formula & case & functional & remark & shortest bond length between an Cl atom of the adsorbate and an Ni atom of the surface [Å] & shortest bond length between an Si atom of the adsorbate and an O atom of the surface [Å] & largest change in silicon-chlorine bond length on adsorption [Å] & largest change in silicon-hydrogen bond length on adsorption [Å] \\
\hline
SiH2Cl2 adsorbed on bare NiO(100) & coverage 0.73 per nm², intact & r2SCAN+rVV10 & no Hubbard U & 2.33 & 1.68 & 0.279 & 0.003 \\